Computed values

DFT-r2SCAN predicts that ordered Mg1.5Zn0.25Cd0.25IrSi (Cm, monoclinic) has a V/N of 16.4 Å3/atom. HSE06+D3(BJ) predicts that the (11-20) surface of GaAlNP (P3m1) (5.2 Å film) has an electron affinity of 3.96 eV. DFT-HSE06 gives the LaPtAlSi2(100) surface (I4mm, tetragonal) (10.9 Å film) a density of electronic states g(E) within roughly 0.2 eV on either side of the Fermi level of 0.254 states/eV per atom. DFT-r2SCAN gives an iron substitutional on tungsten in monoclinic ZnWO4 (1 in 4) a total spin magnetic moment of the cell of 2 μB and a max. atomic spin moment ms of 1.959 μB.